DFT results

| Formula | Symmetry | System | Theory | Remark | Result |
|---|---|---|---|---|---|
| RbMgIrCl6 | P312 | neutral Mg interstitial, 27-atom cell, from the pure elements | HSE | doubtful: it includes the strain energy of another functional's geometry | defect formation energy -0.69 eV |
| Nb5Al | C2/m | tin dopant on an aluminum site, 1 out of 4 | r²SCAN+D3(BJ)+SOC | - | substitution energy -0.06 eV |
| Ti5Cr | Cmmm | (100) slab, 4.5 Å thick | MACE-MPA-0 (machine-learned potential) | - | specific surface energy 1.52 J m⁻² |
| Mg4Zr4Pd7Pt | Cm | - | SevenNet-l3i5 (machine-learned potential) | - | compression modulus 113 GPa |
| Pb3S2Se | P21/m | (010) slab, 8.4 Å thick | TASK | - | ionization potential 4.65 eV |
| KNbO3 | Amm2 | zirconium dopant on a niobium site, 1 out of 8 | r²SCAN | doubtful: the moment doesn't fit the electron count, so bands are partly filled on this k-mesh | total magnetic moment per cell 0.555 μB; largest single-site spin moment (m_max) 0.044 μB |
| Nb8Mo6FeNi | Fmmm | - | GGA-PBEsol | - | crystal density 9.452 g/cm³; avg. NN distance r_NN 2.691 Å; a 6.369 Å; unit-cell edge length b 8.913 Å; c-axis length 17.75 Å; mean nearest-neighbour (NN) distance of iron for a coordination number of 8 2.705 Å |
| Mg2BeCdS4 | R3m | neutral beryllium vacancy (site 1 of 2), simulation box of 64 atoms | GGA-PBEsol | - | total magnetic moment per cell 2 μB; largest single-site spin moment (m_max) 0.325 μB |